DFT results

monoclinic HfO2 in P21/c, Si on Hf's site next to Y on Hf's site, charge -1, C1 symmetry, local vibrational mode: the 3rd highest of 3, mainly a stretch of O-Si by DFT (r2SCAN) (remark: the structure may be metastable in r2SCAN; may lie within the host's longitudinal optical band) → normalized kinetic energy distribution (KED) weight in the mode for a neighboring O atom 1.66 Å away from the defect's Si 0.59, mode kinetic energy fraction on the defect Si 0.19, normalized kinetic energy distribution (KED) weight in the mode for a neighboring O atom 1.64 Å away from the defect's Si 0.06, normalized kinetic energy distribution (KED) weight in the mode for a neighboring O atom 1.71 Å away from the defect's Si 0.05
β-Si₃N₄, pair made of a missing silicon atom and hydrogen in an interstitial position, charge -3, Cs symmetry, local vibrational mode: the highest of 2 found about its light atoms, mainly a stretch of N-H by DFT (r2SCAN) → mode kinetic energy fraction on the defect H 0.93, normalized kinetic energy distribution (KED) weight in the mode for a neighboring N atom 1.03 Å away from the defect's H 0.07, tilt of the defect H atom's oscillation direction away from the c-axis 90 deg
quartz (SiO₂) in P3₂21, trigonal, hydrogen in an interstitial position, charge -1, C1 symmetry, local vibrational mode: the 3rd highest of 3, in a phonon gap by DFT (r2SCAN) → mode kinetic energy fraction on the defect H 0.39, fractional contribution of a nearby oxygen atom to the kinetic energy of the mode (greater of 2 such contributions) 0.22, fraction of the mode's kinetic energy on a nearby O atom (smaller contribution of 2 such atoms) 0.12, mode KE fraction on one nearby Si 0.11, kinetic energy fraction of the mode localized on a Si neighbor at 1.51 Å from the defect H 0.03, tilt of the defect H atom's oscillation direction away from the c-axis 74 deg
α-Al2O3 in R-3c, C on O's site next to Ga on Al's site, charge -1, C1 symmetry, local vibrational mode: the only one by DFT (r2SCAN) → mode kinetic energy fraction on the defect C 0.82, normalized kinetic energy distribution (KED) weight in the mode for a neighboring Al atom 1.88 Å away from the defect's C 0.07, kinetic energy fraction of the mode localized on a Ga neighbor at 1.85 Å from the defect C 0.03, tilt of the defect C atom's oscillation direction away from the c-axis 52 deg
InGaZnO₄ in P2/m, monoclinic, pair made of a nitrogen-on-oxygen substitution and a silicon-on-gallium substitution, Ga and Zn ordered in rows, charge +2, C1 symmetry, local vibrational mode: the 3rd highest of 3 by DFT (r2SCAN) → normalized kinetic energy distribution (KED) weight in the mode for a neighboring O atom 1.66 Å away from the defect's Si 0.41, normalized kinetic energy distribution (KED) weight in the mode for a neighboring O atom 1.65 Å away from the defect's Si 0.22, mode kinetic energy fraction on the defect N 0.17, normalized kinetic energy distribution (KED) weight in the mode for a neighboring O atom 1.59 Å away from the defect's N 0.09, mode kinetic energy fraction on the defect Si 0.05, normalized kinetic energy distribution (KED) weight in the mode for a neighboring O atom 1.77 Å away from the defect's Si 0.03
Si2N2O in Cmc21, N on O's site next to N on O's site, charge +2, C1 but nearly Cs symmetry, local vibrational mode: the highest of 2, mainly a stretch of N-N by DFT (r2SCAN) → kinetic energy distribution (KED) fraction for one of the two N atoms in the defect 0.49, E_kin(atom)/E_kin(mode) for the other of the two N atoms in the defect 0.49
diamond cubic Si in Fd3̄m, cubic, pair made of a substitutional nitrogen atom and a substitutional sulfur atom, charge +1, C3v symmetry, local vibrational mode: the only one, 2-fold degenerate by DFT (r2SCAN) → mode kinetic energy fraction on the defect N 0.79, fraction of the mode's kinetic energy on a Si atom 1.83 Å from the defect's N atom (larger fraction of 2 such atoms) 0.07, fraction of the mode's kinetic energy on a Si atom 1.83 Å from the defect's N atom (smaller fraction of 2 such atoms) 0.07, kinetic energy fraction of the mode localized on a Si neighbor at 1.84 Å from the defect N 0.07
4H-SiC in P63mc, interstitial C next to interstitial O, 4H polytype, charge 0, C1 symmetry, local vibrational mode: the 3rd highest of 6, shared by the defect's C and O by DFT (r2SCAN) → mode kinetic energy fraction on the defect O 0.45, kinetic energy fraction of the mode localized on a C neighbor at 1.48 Å from the defect O 0.20, mode kinetic energy fraction on the defect C 0.10, kinetic energy fraction of the mode localized on a Si neighbor at 1.66 Å from the defect O 0.06, E_kin(atom)/E_kin(mode) for one C at 1.52 Å from the defect C 0.05, tilt of the defect O atom's oscillation direction away from the c-axis 12 deg